crystal & system & functional & remark & C_Q(⁶⁷Zn) [MHz] \\
\hline
underdense amorphous InGaZnO4 of density 4.75 g/cm³ & Zn atom (bonded to 4 O at 1.87 to 2.05 Å), quenched structure 5, no defects & LAK on r2SCAN geometries & such values missed their lab check; a learned potential made the glass & 27.4 \\